First-principles data

According to PET-OMAD-S (machine-learned potential), Cd4Mg2Se3S2Te (Cm) has an atomic volume of 27.3 Å3/atom.
According to r²SCAN, the Ca(Au)[0] defect in AuCaF4 (I4/mcm) (simulation box of 24 atoms) (remark: doubtful: the average over energy may be far from the value at the Fermi level itself, and can even change the other way) has a DOS near E_F (about ±0.4 eV) of 0.332 states/eV per atom.
According to LDA, the (110) face of PtRhMnMg (F-43m) (film thickness 6.5 Å) has a net spin moment of 1.02 μ_B/atom.
According to HSE, the As(Sn) defect in Sn6Cu5Au (R-3) (sublattice concentration 1/12) has a DOS near E_F (about ±0.4 eV) of 0.298 states/eV per atom.
At the DD-r2SCANH level, the Se(Pb)[0] defect in HPbSeBr (C2/m) (simulation box of 24 atoms) shows a calculated largest gap near E_F of 2.769 eV and a calculated occupied-unoccupied gap of 2.769 eV.
According to PBEsol+DMFT, the Li(Co) defect (next to 3 B) in Co23B6 (Fm-3m) (sublattice concentration 1/23) has a maximum long-time d-shell magnetic moment in the paramagnetic phase of 1.329 μ_B and a largest instantaneous d-shell magnetic moment of 1.789 μ_B.
At the r2SCAN+rVV10 level, the (100) face of RuNiLaBaO6 (I-4) (film thickness 8.3 Å) shows a VBM depth below vacuum of 5.34 eV.
At the r²SCAN level, RhNbTaTi (F-43m) shows an atomic volume of 16.1 Å3/atom.
At the HISS level, AlIn5 (Fmmm) shows a DOS near E_F (about ±0.4 eV) of 0.399 states/eV per atom.
According to HSE, V3Mo2Rh (P4/mmm) has a calculated electronic band gap of 0.00 eV.
According to r²SCAN, the (10-10) face of Ir2Ti3Ge3 (P-62m) (film thickness 6.1 Å) has a DOS near E_F (about ±0.2 eV) of 0.749 states/eV per atom.
According to r²SCAN, RhKSe2 (C2/m) has a G_Hill of 32.94 GPa, an E_VRH of 83.43 GPa, a stiffness matrix element C11 of 117.5 GPa, a stiffness matrix element C12 of 41.99 GPa, a stiffness matrix element C13 of 33.34 GPa and a stiffness matrix element C33 of 89.50 GPa.
At the optPBE-vdW level, the V(Al)[0] defect (site 3 of 3) in Al3MoNb2N6 (P3m1) (48 atoms per supercell, pure elements as reference) (remark: doubtful: it includes the strain energy of another functional's geometry) shows a ΔE_f of 5.84 eV.
According to r²SCAN, a neutral Sc vacancy (3-fold site) in Sc3Si (Pnma) (32-atom cell) has a DOS near E_F (about ±0.4 eV) of 1.116 states/eV per atom.
According to r2SCAN+rVV10, X1-La2SiO5 has a formation energy per atom of -3.65 eV atom⁻¹.
At the r2SCAN+rVV10 level, NiPt5Ge3 (Amm2) shows an atomic volume of 14.7 Å3/atom.
According to r²SCAN, Si substituting for Cu in B2 PdCu (Pm-3m) (12.5% Si) has a length of lattice vector a of 2.975 Å, an average distance from the dopant site to its 8 nearest neighbors of 2.519 Å and a lattice volume change on a per-atom basis of -0.434 %.
According to r²SCAN, the (11-20) face of Zn2Au2CaSr (P-3m1) (film thickness 6.8 Å) has an electron work function of 3.27 eV.
According to GGA-PBEsol, RhSn4 (Ccce) has a formation energy per atom of -0.32 eV atom⁻¹.
According to r²SCAN, the N(i)[0] defect in GaPt6Hf (P4/mmm) (32 atoms per supercell, pure elements as reference) has a ΔE_f of 2.76 eV.
At the vdW-DF2 level, the V(Al)[0] defect in AlTi3N2 (P6_3/mmc) (48 atoms per supercell, pure elements as reference) (remark: doubtful: it includes the strain energy of another functional's geometry) shows a ΔE_f of 2.88 eV.
According to OFR2, the V(Zn)[0] defect (site 3 of 3) in Zn11Ca (I4_1/amd) (Ca-rich limit, 24-atom supercell) (remark: doubtful: it includes the strain energy of another functional's geometry) has a ΔE_f of 0.63 eV.
At the r²SCAN level, the V(Y)[0] defect (site 1 of 2) in LuY2La3O9 (P3m1) (simulation box of 30 atoms) (remark: doubtful: the moment doesn't fit the electron count, so bands are partly filled on this k-mesh) shows a M_tot per cell of 2.899 μ_B and a largest atomic spin magnetic moment of 0.490 μ_B.
According to HSE, the (110) face of Ga2Ba3Si4 (C2/m) (film thickness 7.9 Å) has an electron work function of 3.24 eV.